Computed values

ordered In₀.₅Ga₀.₅Te₀.₇₅S₀.₂₅ in Fmm2 was studied in MACE-MPA-0 (machine-learned potential), where its volume per atom equals 30.2 Å³/atom. A (10-11) film of PtAg (about 9 Å thick ({20-21} on the underlying hexagonal axes), with Au for the outermost Ag) was studied in PBEsol, where its theoretical E_gap equals 0.00 eV. Cl1 Cs1 H1 Rb1(112̄0) surface in R3m (4.5 Å film) was studied in TASK, where its ionization potential (IP) equals 3.74 eV. Within revM11, the point defect N_{O} in cubic CdO₂ in Pa3̄ (1 in 16) is found to have a theoretical widest DOS gap near the Fermi level EF of 2.932 eV, a theoretical electronic gap between occupied and empty levels of 0.000 eV, a cell spin magnetic moment of 1 μ_B and a maximum local spin moment of 0.463 μ_B.